Computed values

compound & symmetry & theory & result & expt. \\
\hline
Cu1 F6 Na2 Ni1 & P2_1/c & r²SCAN+U & electrons per atom (filled shells, Cu 3d) 9.1; band centre from the valence band top (filled shells, Cu 3d) -3.07 eV; electrons per atom (filled shells, Ni 3d) 8.1; band centre from the valence band top (filled shells, Ni 3d) -1.91 eV; electrons per atom (filled shells, F 2p) 5.8; band centre from the valence band top (filled shells, F 2p) -3.15 eV & - \\
Ba1 Li2 Mg1 O8 P2 & P-3 & DFT-r2SCAN & volume 11.1 Å³ per atom & - \\
In4 O12 Sn3 & P-1 & DFT-HSE06 & computed band gap 2.76 eV & In4 O12 Sn3 (phase not stated): optical gap 3.5 eV (film, 1e+21 carriers per cm³, 298 K, rough value, sputtered at room temperature, degenerate n-type, optical transmission) \\
Al2 Co1 Hf2 Ir2 Mn1 & P-4m2 & DFT-r2SCAN & magnetisation 0.19 T; spin polarisation at Fermi level -6 % & - \\
Al2 Pd5 Pt5 & C2/m & DFT-r2SCAN & interband ε2 (0.5 eV) 115; interband ε2 (0.75 eV) 80; interband ε2 (1 eV) 56; interband ε2 (1.25 eV) 39; interband ε2 (1.5 eV) 31; interband ε2 (2 eV) 19 & - \\
Mn2 Tm1 & P6_3/mmc & DFT-r2SCAN & largest spin moment within a sphere without 4f moments 3.81 μB; best other order less best altermagnet -61 meV per magnetic atom & - \\
Y8P4Se3S & R-3m & DFT-r2SCAN & states at the Fermi level 0.35 per eV per atom & - \\
TlYS2 & R-3m & r²SCAN+rVV10 & bulk over shear modulus 1.75; longitudinal sound speed 4.01 km/s; transverse sound speed 2.28 km/s; mean sound speed 2.54 km/s; Debye temperature 256 K; minimum lattice thermal conductivity 0.55 W/(m K) & - \\